Simulation summary

| Compound | Symmetry | Case | Theory | Remark | Result |
|---|---|---|---|---|---|
| amorphous In-Zn oxide (In:Zn = 1:2) | - | Zn atom (bonded to 4 O; 3.88 Å from the defect) at an O vacancy (charge 0; the missing O was bonded to 4 Zn; nearest metals Zn at 1.4 Å, Zn at 1.6 Å, Zn at 1.7 Å, Zn at 2.3 Å and Zn at 3.1 Å) | r²SCAN | such values missed their lab check; a learned potential made the glass | ⁶⁷Zn quadrupole coupling constant (C_Q) 33.8 MHz; asymmetry parameter η of the electric field gradient tensor 0.25 |
| ordered In0.5Al0.5P | P-4m2, #115 | Sn-for-P substitution, optimal growth conditions for doping, Sn at 0 eV and P at -0.76 eV on a chemical-potential scale where the pure elements are 0 | r²SCAN with HSE06 band edges | not checked against measurements | defect formation energy at the valence band maximum (q = +2) 1.37 eV; defect formation energy at the valence band maximum (q = +1) 1.42 eV; defect formation energy at the valence band maximum (q = 0) 1.90 eV; defect formation energy at the valence band maximum (q = -1) 2.87 eV; formation energy (E_F = E_g/2) 1.74 eV |
| reaction Ti(N(CH3)2)4* → Ti(CH3NCH2)(N(CH3)2)3* + H* on Si-terminated C54-TiSi2(111) precovered with 13.2 H per nm² | - | lateral cell area: 1.82 nm² | harmonic transition-state theory on RPBE//rev-vdW-DF2 | the layer has a lower arrangement that the search missed; the surface itself rearranges; counts from the reactant's rearranged layer; the search may have missed a lower arrangement of the layer; may include a further rebuilding of the surface; any barrier to entering the layer is left out; may be too fast, as any rise to the separated fragments isn't counted | log₁₀ of the reaction probability per gas-surface collision at 300 °C, without blocking by the layer -32.4 |
| the reaction SiH3Cl* → SiH2Cl* + H* on Si-terminated tetragonal WSi2(112) precovered with 12.1 F per nm² | - | 1.24 nm² cell | optB88-vdW//rev-vdW-DF2 | not checked against measurements; the surface itself rearranges; an adsorbed state may be short-lived; the layer rearranges into a higher form than its reference, and a lower one may exist; the layer has a lower arrangement that the search missed; the search may have missed a lower arrangement of the layer; may include a further rebuilding of the surface | ΔE of reaction with adsorbates at infinite separation -0.45 eV |
| transition state of the gas-phase abstraction Rh(Me-amd)(CO)2 + NH2 → Rh(CH3NC(CH3)NCH2)(CO)2 + NH3 | - | doublet path; Me-amd: N,N'-dimethylacetamidinate | ωB97X-D3(BJ) | - | imaginary frequency ν‡ (absolute value) 482 cm-1; length of the extra rhodium-nitrogen bond connecting the two reaction partners 2.04 Å; Mayer bond order (MBO) of the additional Rh–N bond linking the reactants 0.62; Hirshfeld group charge Q of the atoms originating from the first reactant 0.16 e; net spin population on the first reactant fragment 0.88 |
| a Si vacancy near the interface of Si2N2O on Si(001) | - | 0.9 Å into the Si from interface 2, at a site bonded to 1 N + 1 O + 2 Si, Fermi level at the VBM of Si, against Si | HISS | one site in one model; its rebonding leaves an atom further out short of a bond; not checked against measurements | defect formation energy in charge state +2 2.68 eV |
| antipolar orthorhombic (Pbca) Hf0.5Zr0.5O2 with uncompensated vacancies on 1.56% of the O sites | - | clamped to the polar phase's (001) plane at +2% biaxial strain, in its own lowest orientation, one quasi-random Hf16Zr16O63 cell | r²SCAN+rVV10 | not checked against measurements | shortest lattice parameter of the pseudocubic cell 4.930 Å; length of the middle pseudocubic axis 5.140 Å; long-axis lattice parameter of the pseudocubic cell 5.354 Å |
| (100) HfF4 surface | - | reaction Hf* + 4 F* + DME(g) → Hf vacancy + HfF4(DME)(g) (DME = 1,2-dimethoxyethane) at a top Hf atom (originally bonded to 6 F), A = 1.52 nm² per surface cell | ωB97M-V//r²SCAN+rVV10 | not checked against measurements | net reaction energy per atom removed 2.16 eV |
| the first transition state in the aqueous cleavage of the Ga-N bond of GaCl2(H2O)-NHGa(OH)2(H2O) (a cluster model of GaN) by H3PO4 | - | 3 further explicit waters, etchant at 1 mol/L, a path on which the metal first binds the new group; at this point: Ga-O forms | ωB97M-V/SMD//B3LYP-D4 | - | Wiberg bond index (WBI) for the Ga-N bond to the departing group 0.55; intrinsic atomic orbital partial charge on the central gallium atom 1.02 e; IAO partial charge of the leaving nitrogen atom -0.93 e; bond order (Wiberg) of the nascent Ga–O bond 0.16 |
| clean Ru(0001) | - | band of the antisymmetric N-C stretch of CH3 bonded to N (mixed with the rock of CH3 bonded to N; one mode per cell) at the reacting site before the step NMe2* + H* → HNMe2 (earlier: HNMe2 dissociates at a bond to H), A_cell = 1.0 nm² | rev-vdW-DF2 | such values missed their lab check in r2SCAN+rVV10 | ν̃_harm 1110 cm-1 |
| 4H-SiC | - | Mg–Ga defect pair (Mg_Si–Ga_Si), 4H polytype, charge -1, Cs symmetry, local vibrational mode: the 3rd highest of 3, mostly of atoms other than the defect's Mg, in a phonon gap | PBEsol at r²SCAN's lattice | its lab check passed, but had no case like this; the ground state's spin is unsure | ν_harm 648 cm-1 |
| bare β-Ga2O3 (010) surface | - | surface Ga atom (bonded to 3 O, and to F of the adsorbate; 0.1 Å below the adsorbate-free surface's top heavy atom) beside reacted hexafluorobutadiene (split into F (on Ga) and C4F5 (on Ga and O)), θ = 0.73 nm⁻² | PBEsol ΔSCF on r²SCAN+rVV10 geometries | its lab check passed, but had no case like this; the surface is metastable, as it has a lower form; other products may be lower | XPS chemical shift of Ga 2p3/2 from the substrate component 0.09 eV |
| β-Si3N4(0001) with 6.0 NH2 and 6.0 NH per nm² | - | etch step (*N)2(*NH)SiF + HCl(g) → (*N)(*NH)SiClF + *NH (HCl breaking the Si-N back bond (to *N)), 1.50 nm² cell | ωB97M-V//r²SCAN+rVV10 | r2SCAN+rVV10 missed its lab check on barriers; a higher saddle may lie on the way; the saddle covers only a later part of the step; the saddle covers only part of the step | energy barrier for the back reaction 0.25 eV |
| α-Al2O3 | R-3c | Ca on Al's site next to Zr on Al's site, charge -1, spin 1/2, about C3 symmetry, nucleus: O with 3 Al at 1.82 to 1.97 Å and 1 Zr at 2.08 Å, 2.08 Å from the atom with the most spin, mean of 3 alike | r²SCAN on HSE06 geometries | in a test radical the isotropic part was over 25% off the all-electron value | a_iso(¹⁷O) -1.73 MHz; anisotropic ¹⁷O hyperfine coupling constant b (A∥ = a + 2b) -2.87 MHz |
| one F atom on free-standing graphene with a divacancy rebuilt as three pentagons and three heptagons | - | at the maximum of the minimum-energy path through the sheet | r²SCAN+rVV10 | bonds of the sheet break open | highest harmonic vibrational frequency of the guest (sheet fixed) 870 cm-1; wavenumber of the guest's 2nd highest vibration in the harmonic approximation (sheet immobilised) 592 cm-1; harmonic wavenumber of the guest with the sheet held still, 3rd highest mode, negative if imaginary -246 cm-1 |
| amorphous multicomponent oxide with In, Ga and Zn cations in a mole ratio of 1:1:2 | - | O atom (neighbours Ga at 1.86 Å (which has 4 O), Zn at 1.91 Å (4 O), In at 2.03 Å (5 O); 2.88 Å from the defect) at an O vacancy holding one H (charge -1; as H on metal; the missing O was bonded to 1 In, 1 Ga and 2 Zn; nearest metals In at 1.6 Å, Ga at 1.6 Å, Zn at 2.5 Å, Ga at 2.9 Å and Zn at 2.9 Å) | LAK ΔSCF on r²SCAN geometries | not checked against measurements; a learned potential made the glass; metals trap two of the electrons, and in HSE06 such forms are almost never as stable as charge +1; without the cell's charged background, about 0.2 eV higher per unit of positive charge | O 1s core-level shift (CLS) from the mean O binding energy in the pristine film -0.26 eV |
| loss of SiH3 from adsorbed SiH3CH3, giving CH3* and SiH3*, on Si-terminated Mo3Si(110) already carrying 3.7 N(CH3)2 per nm² | - | lateral cell area: 1.35 nm² | rev-vdW-DF2 | this method missed its lab check on clean surfaces' barriers; the layer rearranges into a higher form than its reference, and a lower one may exist; the search may have missed a lower arrangement of the layer | E_TS − E_IS, with the adsorbed reactant as initial state 1.20 eV; reverse activation barrier from the separately adsorbed products 0.46 eV; transition-state energy referenced to the vapor-phase reactant 0.16 eV; TS energy shift, covered minus clean surface, gas-referenced 0.70 eV |
| Mo(CH2CHCHCH2)3* dissociation into Mo(CH2CHCHCH2)2* and CH2CHCHCH2* on Mo(110) | - | - | optB88-vdW//rev-vdW-DF2 | this method puts whole depositions too far uphill | ΔE of reaction with adsorbates at infinite separation -0.54 eV |
| low quartz SiO2(10-10) with 7.6 vicinal silanols per square nanometre | - | etch step (*O)3SiF + HF(g) + NH3(g) → (*O)2SiF2 + *OH + NH3(g) (HF breaking the Si-O back bond, with NH3 as the proton's relay), 1.31 nm² slab model | RPBE//r²SCAN+rVV10 | r2SCAN+rVV10 missed its lab check on barriers; a higher saddle may lie on the way; a proton is already shared or passed in the adsorbed state; the reference surface relaxed to a lower form | barrier height ΔE‡ above the adsorbed pre-reaction complex 2.18 eV |
| breakdown of Ir(CH2CHCH2)3* into Ir(CH2CHCH2)2* and CH2CHCH2* on an Ir(111) surface carrying a preadsorbed O layer of 5.0 atoms per nm² | - | lateral cell area: 1.61 nm² | harmonic transition-state theory on optB88-vdW//rev-vdW-DF2 | the same calculation in rev-vdW-DF2 missed its lab check on clean surfaces' barriers; DFT didn't follow the whole path; may be too fast, as any rise to the separated fragments isn't counted | log10 k_fwd (s⁻¹) at 200 °C 10.3; log10 k_fwd (s⁻¹) at 300 °C 10.7; log10 k_fwd (s⁻¹) at 400 °C 11.1 |
| O3 adsorbed on the clean GaP(110) surface | - | coverage 0.80 per nm², reacted: split into O (on Ga and P), PO (with P from the surface, on Ga) and O (on Ga), 2 O-O bonds opened | r²SCAN+rVV10 | - | total Bader charge of the atoms originally in the adsorbate -4.23 e; vacuum energy level shift on adsorption -0.07 eV |
| interstitial H in amorphous In-W-O with an In/W atomic ratio of 14/1 | - | 156-atom cell, configuration 5 | DD-PBE0 | a learned potential made the glass; the activation energy is too high, to judge by measurements on In-Ga-Zn oxides | long-range migration barrier from the lowest-energy site, charge state +1 1.39 eV |
| hydroxyl-terminated wurtzite ZnO(0001) with bridging OH at a surface density of 5.6 nm⁻² | - | Ta atom (in C8H24N4Ta; bonded to 4 N, and to 2 O of the surface) of the adsorbed product of the step O-H* + Ta(NMe2)5 → O-Ta(NMe2)4* + HNMe2, θ = 0.92 nm⁻² | r²SCAN+rVV10 | the slab has an unscreened polarization field; the product may have lower forms | shortest Ta–N bond length 2.03 Å; longest Ta–N bond length 2.38 Å; closest Ta–O contact distance to the surface 1.86 Å; maximum Ta–O bond distance to the substrate 2.13 Å; height above the topmost non-hydrogen atom of the adsorbate-free surface 1.9 Å |
| IrSi | Pnma, #62 | free-standing 0.83 nm thick (101) film, 12 atomic planes, Ir termination top and bottom, bulk-truncated d_12(Ir–Si) = 0.21 Å, 300 K, I ∥ [010] | r²SCAN | not checked against measurements; magnetic here, unlike the bulk, perhaps spuriously; functionals differ widely on its moments | ballistic electrical conductance per unit transverse length 6.50 G₀/nm; Sharvin conductance per unit cross section G_Sh/A 0.606 ×10¹⁵ S/m²; Sharvin conductance per unit area relative to the bulk value 0.890; σ/σ_bulk (same constant τ) 0.684; majority-spin fraction of the ballistic conductance 57 % |
| amorphous form of InGaZnO4 | - | Zn atom (bonded to 5 O; to 4 O without the defect; 3.71 Å from the defect) at an O vacancy with one H 2.3 Å away (charge -1; as H on metal; the missing O was bonded to 1 In and 2 Ga; the metals nearest to the vacant site are Ga at 1.5 Å, Zn at 1.6 Å, Zn at 2.3 Å, Ga at 2.5 Å and Ga at 3.0 Å) | r²SCAN | not checked against measurements; a learned potential made the glass; metals trap two of the electrons, and in HSE06 such forms are almost never as stable as charge +1; without the cell's charged background, about 0.2 eV higher per unit of positive charge; with the core hole its sign may differ | initial-state Zn 1s binding energy relative to the average for zinc in the defect-free film -0.05 eV; ΔE_B(Zn 1s, initial state) with respect to the same site in the defect-free cell -0.09 eV |
| product complex for the gas-phase ligand-exchange reaction HfH(CH3O)3 + AlH3 → HfH2(CH3O)2 + AlH2(CH3O) | - | 2S+1 = 1 | ωB97X-D3(BJ) | - | interatomic distance R(Hf-O) for the bond cleaved during the reaction 2.16 Å; Mayer bond order (MBO) of the Hf–O bond cleaved during the reaction 0.47; interatomic distance R(Al-H) for the bond cleaved during the reaction 4.11 Å; Mayer bond order (MBO) of the Al–H bond cleaved during the reaction 0.00; separation of the hafnium and hydrogen atoms between which the reaction forms a bond 1.87 Å; Mayer bond order of the Hf–H bond formed in the reaction 0.98 |
| Au adatom on Al(110) | - | - | transition-state theory on r²SCAN+rVV10 | this method missed its lab check on barriers | rate constant k_hop(25 °C) per path, easiest direction 5.4 s⁻¹; rate constant k_hop(100 °C) per path, easiest direction 1200 s⁻¹; rate constant k_hop(250 °C) per path, easiest direction 530000 s⁻¹; rate constant k_hop(400 °C) per path, easiest direction 1.6e+07 s⁻¹ |
| amorphous In-Ga-Zn oxide (In:Ga:Zn = 1:3:6) | - | O atom (bonded to 2 Ga and 1 Zn; 3.05 Å from the defect) at an O vacancy holding one H (charge -1; as H on metal; the missing O was bonded to 1 In, 1 Ga and 2 Zn; nearest metals Zn at 1.9 Å, Zn at 2.0 Å, Ga at 2.0 Å, In at 2.2 Å and Zn at 2.8 Å) | LAK on r²SCAN geometries | such values missed their lab check; a learned potential made the glass; it may ionize in a larger cell; metals trap two of the electrons, and in HSE06 such forms are almost never as stable as charge +1 | C_Q(¹⁷O) 5.07 MHz |
| amorphous In-Zn oxide (In:Zn = 1:5) | - | O atom (bonded to 4 Zn at 1.93 to 2.10 Å), defect-free, quenched sample 6 | r²SCAN | such values missed their lab check; a learned potential made the glass | C_Q(¹⁷O) -2.52 MHz; asymmetry parameter η of the electric field gradient tensor 0.75 |
| monoclinic HfO2 | P21/c | interstitial Fe, net spin 3 μB at charge +1 and 2 μB at charge 0 | r²SCAN | - | configuration-coordinate difference ΔQ between the q = +1 and q = 0 equilibrium geometries 7.26 amu^½ Å; ΔR_max between charge states +1 and 0 0.86 Å |
| W2C | P-31m | Sb on C's site, the lowest of the inequivalent sites, rich limits set by the pure elements or spontaneous vacancies, ignoring other compounds | RPBE on r²SCAN geometries | not checked against measurements | solution energy of Sb under W-rich conditions, relative to bulk Sb 7.29 eV; solution energy of Sb under C-rich conditions, relative to bulk Sb 7.40 eV |
| amorphous In-Ga-Zn oxide (In:Ga:Zn = 3:2:1) | - | O atom (bonded to 4 In at 2.10 to 2.64 Å), defect-free, quenched sample 8 | r²SCAN | such values missed their lab check; a learned potential made the glass | C_Q(¹⁷O) 3.08 MHz; asymmetry parameter η of the electric field gradient tensor 0.30 |